Computed values

The ligand transfer F* + TiCl4 → Cl* + TiFCl3, which hands Cl to a top Hf atom (originally bonded to 6 F) on HfF4(100) (1.52 nm² cell) was studied in r²SCAN+rVV10, where its new Cl–Hf bond length in the product equals 2.30 Å.
Within rev-vdW-DF2, a monolayer of SnSe2 atop a polar In2S3 monolayer isostructural with α-In2Se3 (commensurate 1×1 on 1×1 cell with the polar layer strained, its dipole moment away from SnSe2, contact on its octahedrally coordinated side) (remark: not checked against measurements) is found to have a layer-layer binding energy of 17.69 meV/Å², a spacing of the atomic planes bounding the van der Waals gap of 2.900 Å and an electric potential of the vacuum above relative to the vacuum below of -1.352 V.
single Al atom on suspended single-layer GaSe with one V_Se in the top face was studied in RPBE on r²SCAN+rVV10 geometries (remark: not checked against measurements; may not be converged; a trap on the path costs more to leave; from below, a trap on the path costs more to leave), where its out-of-plane diffusion barrier across the sheet from the top side, from the landing site equals 1.19 eV and its permeation barrier through the sheet from the lower side, relative to the adsorption site where the atom lands equals 1.19 eV.
the GeCl + CH3Cl abstraction channel of the gas-phase GeCl2 + CH3 reaction was studied in PW6B95-D3(BJ) on a saddle from the learned potential OrbMol-v2 (remark: not checked against measurements; DFT didn't confirm this saddle), where its electronic energy of the doublet transition state relative to the separated reactants equals 66.0 kJ mol⁻¹.
the aqueous equilibrium [Ce(H2PO4)(H2O)7]²⁺ + H2O ⇌ [Ce(HPO4)(H2O)8]⁺ + H⁺ (ligand, in any protonation state: phosphate) was studied in LC-ωPBE-D3(BJ)/SMD//B3LYP-D4 with no outer waters and a literature proton hydration energy (remark: the same calculation in ωB97M-V/SMD missed its lab check; the method's mean absolute error on like measurements is 4.1 log units), where its acid dissociation exponent at 25 °C equals 5.7.
(dimethylamino)dimethyl(3,3,3-trifluoropropyl)silane adsorbed on bare Ru(0001) (1.01 nm² cell) was studied in r²SCAN+rVV10, where its change in surface dipole moment per simulation cell upon adsorption (positive when its positive end faces outward) equals 0.77 e Å, its ΔΦ_ads equals -1.40 eV, its zero-point energy correction to the adsorption energy equals -0.03 eV and its entropy of adsorption in the harmonic approximation at 250 °C and 1 bar equals -229 J/(mol K).
The removal of one surface atom as Ni(g) on initially bare NiAl(110), after adsorbing 4.3 O per nm² (0.92 nm² cell) was studied in r²SCAN+rVV10 (remark: not checked against measurements; an upper bound), where its ΔE_removal at the most favorable site found, with any ligands drawn from the surface equals 5.51 eV.
The reaction Mo(PhEt)2 → C16H19Mo* + H* (by C-H scission; Mo(PhEt)2 = bis(ethylbenzene)molybdenum) at a full inhibitor layer of pyridine (bound by pyridine → C5H4N* + ½ H2; 4.6 per nm²), less one molecule per cell, on clean (110) surface of molybdenum (10 Pa gas pressure, 1.54 nm² cell) was studied in transition-state theory on r²SCAN+rVV10 (remark: not checked against measurements; a spectator ligand has slipped on or left its metal; a structure isn't fully relaxed; with estimated vibrations), where its decadic logarithm of the reaction probability per incident molecule at 250 °C equals -15.0.
Within B2GP-PLYP-D3(BJ)//ωB97X-D3(BJ), the gas-phase dissociation ZnEt → Zn + C2H5 (remark: not checked against measurements) is found to have a 0 K bond dissociation energy of 0.42 eV.
Within ωB97M-V//ωB97X-D3(BJ), the gas-phase dissociative electron attachment e⁻ + SiCl2(OH2) → SiCl2⁻ + H2O (remark: not checked against measurements) is found to have a thermochemical threshold Eth(0 K) of -0.60 eV.
Within PBE0-D3(BJ)//ωB97X-D3(BJ), the gas-phase dissociative electron attachment e⁻ + GaMe(SiMe3) → Ga(SiMe3)⁻ + CH3 (remark: not checked against measurements) is found to have a thermochemical threshold Eth(0 K) of 1.31 eV.
Randomly placed Al atoms on Cu sites in Cu (space group Fm-3m) (5.8 per 100 lattice sites) was studied in LDA on PBEsol geometries, where its electronic density of states at the Fermi energy, N(EF) equals 0.29 states/(eV atom).
Within r²SCAN-D4//ωB97X-D3(BJ), the reaction NbF4(NCO)(g) + e⁻ → NbF4(g) + NCO⁻(g) (remark: not checked against measurements) is found to have a thermochemical threshold Eth(0 K) of 0.63 eV.
Within CCSD(T)//ωB97X-D3(BJ), the gas-phase dissociative electron attachment e⁻ + CoHCl2 → CoCl2 + H⁻ (remark: not checked against measurements; spin-contaminated) is found to have a thermochemical threshold Eth(0 K) of 0.52 eV.
Within r²SCAN+rVV10, Al0.75Sc0.25N (wurtzite), Ga content 8.33% of cation sites (uniform switching path through layered-hexagonal, (0001) film, ε_biax = +2%, one quasirandom Al32Sc12Ga4N48 cell) is found to have a half of the polarisation reversal 2P_s along the c-axis of 105.7 μC cm⁻², an average relative displacement of anions and cations on polarization reversal of 0.989 Å and a path-averaged Z* per anion of -3.07 e.
Within optB88-vdW//rev-vdW-DF2, (CH3)3CNH2* → (CH3)3CNH* + H* on the Mo/Si-terminated (110) surface of tetragonal MoSi2 (remark: not checked against measurements) is found to have a surface reaction energy ΔE, each adsorbate in its own cell of 0.17 eV.
The reaction 1/2 Cl2(g) → Cl(surface) on Ir(111), with a quarter layer of O in fcc hollows (2×2), after adsorbing 11.8 Cl per nm² (1.02 nm² surface cell) was studied in rev-vdW-DF2//r²SCAN+rVV10 (remark: r2SCAN+rVV10 missed its lab check; a rebuilt layer, which a real surface needn't reach; r2SCAN+rVV10's magnetism here may be an artefact), where its mean energy of reaction for building up this coverage from zero equals -0.98 eV and its mean differential reaction energy over the coverage step from 7.9 per nm² to this coverage equals -0.59 eV.
Within r2SCAN, a Ga atom (neighbours O at 1.81, 1.84, 2.01 and 2.04 Å; nearest metal Ga at 2.82 Å; 3.49 Å from the defect) at an O vacancy (charge +1; the missing O was bonded to 3 Ga; nearest metals Ga at 1.5 Å, Ga at 1.9 Å, Ga at 2.1 Å, Ga at 3.2 Å and Ga at 3.5 Å) in amorphous In-Ga oxide (In:Ga = 1:5) (remark: not checked against measurements; a learned potential made the glass; this method's Ga and In couplings were 30 to 70% too small in two measured radicals; the isotropic part lacks core polarization; this form is never the stable one in HSE06) is found to have a ⁶⁹Ga isotropic HFC constant of 105 MHz, a smallest-magnitude principal value of the ⁶⁹Ga hyperfine tensor of 99.0 MHz, a ⁶⁹Ga hyperfine principal value (intermediate in magnitude) of 99.0 MHz and a largest-magnitude ⁶⁹Ga A-tensor principal component of 115 MHz.
Within HSE06-D3(BJ)//r²SCAN+rVV10, MoO2Br2 adsorbed on a full inhibitor layer of aniline (bound by aniline + OH* → C6H6N* + H2O; 4.5 per nm²), less one molecule per cell, on amorphous Al2O3 surface bearing 7.2 OH groups per nm² (1.11 nm² supercell) (remark: not checked against measurements; one patch of a glass that a learned potential made; the slab has a lower form) is found to have a molecular adsorption energy, E(surface + molecule) − E(surface) − E(molecule) of -0.89 eV.
A sulfur-vacancy complex (SSi–VSi) in diamond cubic Si (space group Fd-3m, No. 227) (N↑ − N↓ equivalent to 1 μB at q = +1 and 0 μB at q = 0) was studied in r²SCAN + one-dimensional multiphonon theory with HSE06 coupling (remark: the spin is unsure; a lower electronic state was found; the carrier changes its orbital on the way; from an extrapolated curve; other routes probably dominate; such values missed their lab check badly, and real capture can be far faster), where its electron-capture cross section of the +1 charge state at 300 K, direct multiphonon process equals 1.3e-13 cm².
Within RPBE, oxygen in an interstitial position (O_i) in alpha-Ti (space group P63/mmc, No. 194) (lowest-energy state along the hop path) (remark: the same calculation in PBEsol missed its lab check) is found to have a V_rel of 3.7 Å^3.
An O atom (neighbours Ga at 1.87 Å (which has 4 O), Zn at 2.00 Å (4 O), Zn at 2.13 Å (4 O), In at 2.22 Å (6 O); 2.42 Å from the defect) at interstitial H (charge -1; as H on metal; nearest metals Zn at 1.7 Å, Zn at 1.9 Å, In at 2.2 Å, Ga at 2.7 Å and Ga at 3.1 Å) in amorphous InGaZnO4 quenched at 3 K/ps was studied in r2SCAN (remark: not checked against measurements; a learned potential made the glass; usually not the lowest form at this charge; includes a lasting rearrangement of the glass; without the cell's charged background, about 0.2 eV higher per unit of positive charge; with the core hole its sign may differ), where its initial-state oxygen 1s core-electron binding energy minus its mean value in the film without defects equals 0.07 eV and its initial-state O 1s core-level binding energy shift relative to the same atom in the defect-free structure equals -0.37 eV.
Within r2SCAN, Al at the Σ11 (113)[1-10] symmetric tilt grain boundary in fcc Rh (most stable site, one solute atom per 0.84 nm²) is found to have a nearest Rh neighbour distance from the Al solute of 2.49 Å, an atoms-in-molecules (AIM) charge of the Al solute atom of 2.09 e and an Al solute Voronoi volume of 13.9 Å^3.
the gas-phase reaction TaCl(NH2)4 → TaCl(NH2)3 + NH2 was studied in a collision-limit estimate on CCSD(T)//PBE0-D3(BJ) (remark: not checked against measurements), where its log10 k∞ (s⁻¹), upper bound, 200 °C equals -21.0, its log10 k∞ (s⁻¹), upper bound, 300 °C equals -14.0 and its log10 k∞ (s⁻¹), upper bound, 400 °C equals -9.1.